When F₆GaRb₃ in P1̄, triclinic is calculated with PBEsol (remark: doubtful), the hole mass (harmonic mean over directions) is 5.012 m_e.
When AsCsP₂Zn₄ in P4/mmm, tetragonal is calculated with r2SCAN, the hole mass (harmonic mean over directions) is 0.334 m_e.
We ran PBEsol on HgMgC4N4S4 in I-4 and found that its hole mass (harmonic mean over directions) is 3.345 m_e, its shear modulus (Hill average) is 3.06 GPa, its Young's modulus (Hill average) is 7.54 GPa, its elastic constant C11 is 19.81 GPa and its elastic constant C12 is 2.16 GPa.
We ran r2SCAN+rVV10 on S₂SeSn₄Te in Pm, monoclinic and found that its hole mass (harmonic mean over directions) is 0.323 m_e, its highest zone-centre vibration of the computed cell is 264.7 cm⁻¹ and its energy of mixing from Sn2STe and Sn2SSe in the Pmn21 structure is 5.810 meV/atom.
When BaCd₃Se₄ in P6₃/mmc, hexagonal is calculated with TASK (remark: doubtful), the hole mass (harmonic mean over directions) is 0.558 m_e.
We ran GAM on As₂F₂O₆Zr in P3̄m1, trigonal (remark: doubtful) and found that its hole mass (harmonic mean over directions) is 2.469 m_e.
When CaMgS₂ in P4/mmm, tetragonal is calculated with LDA, the hole mass (harmonic mean over directions) is 0.431 m_e, the shear modulus (Hill average) is 48.59 GPa, the Young's modulus (Hill average) is 119.5 GPa, the elastic constant C11 is 136.3 GPa and the elastic constant C12 is 53.12 GPa.
We ran r2SCAN on RbCdAsBr3Cl3 in P1 (remark: doubtful) and found that its hole mass (harmonic mean over directions) is 4.255 m_e.